Simulation summary

At the DFT (LDA) level, a (10-10)-oriented SrNiCu2Ga4 surface in No. 166 (5.9 Å film) shows a near-Fermi-level density of states (DOS, window half-width ≈ 0.2 eV) of 0.420 states/eV per atom. At the TM level, a nanosheet of Zr2TaS6 in No. 12 (1 layer) shows a near-Fermi-level density of states (DOS, window half-width ≈ 0.2 eV) of 0.354 states/eV per atom. At the hybrid DFT (HSE06) level, a (100)-oriented SrLa4Pt4 surface in No. 87 (9.5 Å film) shows a near-Fermi-level density of states (DOS, window half-width ≈ 0.2 eV) of 0.531 states/eV per atom. At the DFT-PBEsol level, a (010)-oriented IrIn surface in No. 12 (8.9 Å film) shows a near-Fermi-level density of states (DOS, window half-width ≈ 0.2 eV) of 0.749 states/eV per atom. At the DFT (LDA) level, a (101)-oriented TaPt4 surface in No. 87 (13.3 Å film) shows a near-Fermi-level density of states (DOS, window half-width ≈ 0.2 eV) of 0.848 states/eV per atom. According to optB86b-vdW, Ir2Co2NiAl5 in No. 10 has a near-Fermi-level density of states (DOS, window half-width ≈ 0.2 eV) of 0.419 states/eV per atom. At the HISS level, ordered In0.5Ga0.5As0.5Sb0.5 in No. 99 shows a near-Fermi-level density of states (DOS, window half-width ≈ 0.2 eV) of 0.302 states/eV per atom and an average Fermi velocity of 9.436 10⁵ m/s. According to WC, a slab model of the (001) surface of TiPdP (about 11 Å thick (on the ordered crystal's own axes), with Hf for the outermost Ti) has a near-Fermi-level density of states (DOS, window half-width ≈ 0.2 eV) of 0.701 states/eV per atom.